Simulation summary

formula	system	theory	remark	result
hydroxylated monoclinic HfO2(001), with 7.6 bridging OH per nm², after adding 7.6 HF per nm²	one impact of a neutral 25 eV Ar atom, incident along the normal, aimed at a point 0.1 Å from the highest Hf atom, on a line that passes 0.70 Å from F at the top and 1.99 Å from H at the top, slab at 0 K	PBEsol on r²SCAN geometries	not checked against measurements; a longer run might end differently; one trajectory, not a mean	permanent energy change of the relaxed substrate and any sputtered or scattered species at rest, referenced to the unbombarded substrate and free projectile 2.84 eV
hydroxylated α-cristobalite SiO₂(101) (single silanols, 4.9 OH/nm²)	reaction O-GaMe2* + Me2NNH2 → O-GaMe(NHNMe2)* + CH4 (co-reactant's ligand exchange; following O-H* + GaMe3 → O-GaMe2* + CH4; the grafted Ga is bonded to one O and one OH of the surface), A_cell = 1.63 nm²	transition-state theory on HSE06-D3(BJ)//r²SCAN+rVV10 with a ωB97M-V cluster correction	r2SCAN+rVV10 missed its lab check on barriers	base-10 logarithm of the forward reaction rate constant (s⁻¹) from the adsorbed complex at 100 °C -6.2; base-10 logarithm of the forward reaction rate constant (s⁻¹) from the adsorbed complex at 200 °C -2.4; base-10 logarithm of the forward reaction rate constant (s⁻¹) from the adsorbed complex at 300 °C 0.0; base-10 logarithm of the forward reaction rate constant (s⁻¹) from the adsorbed complex at 400 °C 1.7